Computed values

## Pd3Cu [I4/mmm], neutral Pd vacancy (site 1 of 2), 32-atom cell
DFT-PBEsol results
remark: doubtful
mean density of states in a window of roughly ±0.4 eV centred on EF: 1.063 states/eV per atom